DFT results

r²SCAN gives Sr2BiF8 (Immm) a wavelength of the reflectance dip of 520 nm and a reflectivity at the dip of 4 %.
r²SCAN gives LaSc5Al3 (P63/mcm) a wavelength of the reflectance dip of 570 nm and a reflectivity at the dip of 47 %.